{"compound": "barium tin oxide BaSn2O3", "space_group": "No. 52", "method": "r2SCAN shifted to the HSE06 gap", "refractive index n along [100] at λ = 589 nm": 2.84, "index of refraction for b-polarized light (589 nm)": 2.61, "refractive index along the c axis at 589 nm": 2.65}